Simulation summary

Crystal & Symmetry & System & Method & Result & lab value \\
\hline
LaCBr & No. 12 & - & PBEsol & theoretical density 5.03 g/cm³; electronic DOS g(E$_{F}$) 0.35 per eV per atom & - \\
manganese dibromide & No. 58 & - & r2SCAN+U+rVV10 & magnetization M 0.00 μB/atom & - \\
LiYCu$_{2}$P$_{2}$ & No. 164 & - & HSE06 & calculated band gap E$_{g}$ 0.00 eV & - \\
Th$_{3}$Pa$_{2}$Sb$_{4}$ & No. 193 & - & r2SCAN+rVV10 & theoretical density 10.94 g/cm³; formation energy ΔE$_{cp}$ relative to the most competing phases 57 meV atom⁻¹; energy of cohesion 5.72 eV/atom; electronic DOS g(E$_{F}$) 0.80 per eV per atom & - \\
SrLa$_{2}$Sc$_{2}$O$_{7}$ & No. 139 & - & r2SCAN & electronic dielectric constant 4.37; frequency of the lowest-lying optical mode -4 cm-1; highest zone-centre vibrational frequency including the LO shift 745 cm-1 & - \\
ordered CsSb$_{0.25}$P$_{0.75}$ & No. 47 & - & a learned potential, harmonic, on a structure that the potential relaxed and DFT didn't & wavenumber of the lowest-lying q = 0 optical phonon computed with an ML potential (negative for an unstable mode) -17 cm-1; highest Γ-point phonon frequency without LO-TO splitting (machine-learning potential) 520 cm-1; MLIP-predicted frequency of the softest cell-doubling mode (negative for an unstable mode) -20 cm-1; wavenumber of the largest imaginary mode from a machine-learned force field (written as negative, 0 if absent) -20 cm-1; highest phonon wavenumber calculated with a machine-learning force field 520 cm-1 & - \\
Cu$_{4}$H & No. 221 & - & r2SCAN & theoretical density 8.72 g/cm³; energy of cohesion 3.47 eV/atom; electronic DOS g(E$_{F}$) 0.236 per eV per atom & - \\
CaNbO2N & Cc & - & HSE06 & calculated band gap E$_{g}$ 3.26 eV & CaNbO2N (Pnma): optical gap 1.9 eV (powder, diffuse reflectance onset) \\
strontium metavanadate & No. 12 & - & DD-r2SCANH with spin-orbit coupling & calculated band gap E$_{g}$ 5.88 eV & - \\
CsW$_{4}$S$_{8}$ & No. 2 & - & r2SCAN+rVV10 & V/N 24.5 Å³/atom & - \\
Mg$_{2}$SnGeP$_{4}$ & No. 82 & - & LDA & V/N 22.8 Å³/atom & - \\
SnWO4 & Cc & - & HSE06 & calculated minimum vertical gap between the valence and conduction bands 1.74 eV & SnWO4 (β, cubic, P213): band gap 2.6 eV \\
Na$_{2}$ReNCl$_{4}$ & No. 99 & - & rev-vdW-DF2 & formation energy per atom -1.14 eV/atom & - \\
LiBe$_{2}$BS$_{4}$ & No. 7 & - & r2SCAN & formation energy per atom -1.02 eV/atom & - \\
ScOF & I4/mmm & - & HSE06 & magnetization M 0.00 μB/atom & - \\
K$_{2}$NaPO$_{4}$ & No. 121 & gap: G0W0 & the Bethe-Salpeter equation (on r2SCAN's bands) & E$_{b}$^BSE (lowest singlet exciton) 1.329 eV; splitting between the lowest singlet and the lowest bright exciton 717 meV; total oscillator strength of the first bright excitonic transition 0.52 per nm³; oscillator strength f of the lowest-energy bright exciton, maximized over light polarization 0.8 per nm³; exciton singlet–triplet splitting 134.3 meV & - \\
Tl$_{4}$BaV$_{2}$O$_{8}$ & No. 88 & - & r2SCAN & V/N 19.0 Å³/atom & - \\
Au$_{4}$Tl$_{3}$ & No. 166 & - & r2SCAN & formation energy per atom -0.02 eV/atom & - \\
Pb$_{2}$OIF & No. 67 & - & r2SCAN & V/N 24.1 Å³/atom & - \\
Li6TlGe & P4/mmm & - & r2SCAN & formation energy per atom -0.30 eV/atom & - \\
MnFeCoGe & No. 216 & - & r2SCAN & theoretical density 8.82 g/cm³; energy of cohesion 4.20 eV/atom; electronic DOS g(E$_{F}$) 0.481 per eV per atom & - \\
MgCrHf$_{2}$N$_{4}$ & No. 119 & - & PBEsol, quasi-harmonic to first order & PBEsol coefficient of linear thermal expansion (CLTE) at 300 K, averaged over the three axes 7.7 ppm/K; average linear thermal expansion coefficient from 300 to 1000 K calculated with PBEsol 9.2 ppm/K; mode-averaged Grüneisen parameter at 300 K calculated with the PBEsol functional 1.70 & - \\
ScSnCl$_{4}$F & No. 5 & - & r2SCAN+rVV10 & magnetization M 0.00 μB/atom & - \\
PdZrSe2 & P3m1 & - & r2SCAN & static ε$_{r}$ 33.8 & - \\
Na$_{5}$CaRh$_{2}$Ge$_{2}$ & No. 99 & - & r2SCAN & integrated solar absorptance A$_{sol}$ of an optically flat surface 39 %; −ε$_{1}$/ε$_{2}$ at 633 nm 0.56; R(633 nm) 55 %; visible light transmission (VLT) at 10 nm film thickness 49 %; reflectance contrast between polarisations at 633 nm 13 points; intermediate-to-maximum principal plasma frequency ratio 1 & - \\
Ta$_{4}$GaC$_{3}$ & No. 166 & - & r2SCAN & magnetization M 0.00 μB/atom & - \\
ThSeS & Pnma & - & r2SCAN+rVV10 & calculated Kane energy at the minimum direct band gap 0.00 eV & - \\
GaAlS$_{3}$ & No. 9 & - & r2SCAN+rVV10 & formation energy per atom -1.03 eV/atom & - \\
KIn(CO$_{3}$)$_{2}$ & No. 148 & - & HSE06, of the electrons alone, at long wavelengths & optical birefringence 0.205; n 1.583 & - \\
Pb2SnIF5 & Cm & - & r2SCAN & formation energy per atom -2.23 eV/atom & - \\
CaGaAl & No. 62 & - & r2SCAN & integrated solar absorptance A$_{sol}$ of an optically flat surface 43 %; −ε$_{1}$/ε$_{2}$ at 300 nm 1.06; R(300 nm) 66 %; visible light transmission (VLT) at 10 nm film thickness 14 % & - \\
thenardite-type cadmium orthosilicate & - & - & r2SCAN & theoretical density 6.01 g/cm³; formation energy ΔE$_{cp}$ relative to the most competing phases -13 meV atom⁻¹; energy of cohesion 4.65 eV/atom & - \\